Computed values

rVV10 gives an ultrathin sheet of mackinawite (iron monosulfide) (1 layer) a DOS within ~0.2 eV of E_F of 0.523 states/eV per atom.
LDA predicts that the (0001) facet of C40 tantalum disilicide in P6222, hexagonal (6.5 Å film) has a DOS within ~0.2 eV of E_F of 0.804 states/eV per atom.
LDA predicts that the (100) facet of orthorhombic GeNiPdSi in Pmn21, orthorhombic (6.9 Å film) has a DOS within ~0.2 eV of E_F of 0.403 states/eV per atom.
PBEsol gives TiMoSi4 in F222 a DOS within ~0.2 eV of E_F of 0.358 states/eV per atom.
RPBE predicts that the (11-20) facet of hexagonal GaHf in P-6m2, hexagonal (7.8 Å film) has a DOS within ~0.2 eV of E_F of 0.820 states/eV per atom.
PBE predicts that tetragonal La2Sb in I4/mmm, tetragonal has a DOS within ~0.2 eV of E_F of 1.368 states/eV per atom.
PBEsol gives the (100) facet of E-phase NiSiTi (6.1 Å film) a DOS within ~0.2 eV of E_F of 0.756 states/eV per atom.
AM05 predicts that Heusler TiFe2Sn in Fm-3m (remark: doubtful) has a DOS within ~0.2 eV of E_F of 0.145 states/eV per atom.
PBE gives the (10-10) facet of rhombohedral CHf2O in R-3m, rhombohedral (5.6 Å film) a DOS within ~0.2 eV of E_F of 0.455 states/eV per atom.
r2SCAN predicts that monoclinic Al2Cu2Pt in C2/m, monoclinic has a DOS within ~0.2 eV of E_F of 0.278 states/eV per atom.
revPBE gives the (110) facet of orthorhombic PdSi2Ti in Pmc21, orthorhombic (8.8 Å film) a DOS within ~0.2 eV of E_F of 0.546 states/eV per atom.
PBEsol gives the (100) facet of rutile chromium(IV) oxide (6.6 Å film) a DOS within ~0.2 eV of E_F of 0.403 states/eV per atom, a spin polarization near E_F of 99.98 % and a maximum site-projected spin moment of 1.839 Bohr magnetons.
PBE predicts that the (11-20) facet of trigonal CoFe2Mn in P3m1, trigonal (3.7 Å film) (remark: doubtful: the cells may differ in a second way, such as a distortion that only some of them made, so their differences needn't come from the stated change) has a DOS within ~0.2 eV of E_F of 2.232 states/eV per atom.
PBEsol gives monoclinic RhRu in C2, monoclinic a DOS within ~0.2 eV of E_F of 0.929 states/eV per atom.
optB88-vdW gives an ultrathin sheet of 4H-niobium(IV) selenide (1 layer) a DOS within ~0.2 eV of E_F of 0.912 states/eV per atom.
PBEsol gives the (100) facet of orthorhombic copper germanium selenide in Imm2, orthorhombic (6.0 Å film) a DOS within ~0.2 eV of E_F of 0.399 states/eV per atom.